bare W(110) vs. amorphous Si₃N₄, NH₂ and NH densities 4.3 and 4.3 nm⁻², initial uptake of tetrakis(dimethylamido)hafnium after the inhibitor 1,3-dimethylimidazol-2-ylidene (100 Pa; a layer with a one-molecule gap in each cell wherever it stays), precursor at 10 Pa | transition-state theory on r2SCAN+rVV10 (no better than guessing on published processes) (remark: this method missed its lab check on sticking probabilities; first steps on ideal surfaces, not a film's selectivity; one patch of a glass that a learned potential made; the slab has a lower form; this approach missed its lab check on selectivity; uptake on W(110) is rough) | orders of magnitude by which uptake on W(110) is faster than on Si₃N₄ at 150 °C: -4.6 | orders of magnitude by which uptake on W(110) is faster than on Si₃N₄ at 250 °C: -4.1 | orders of magnitude by which uptake on W(110) is faster than on Si₃N₄ at 350 °C: -3.5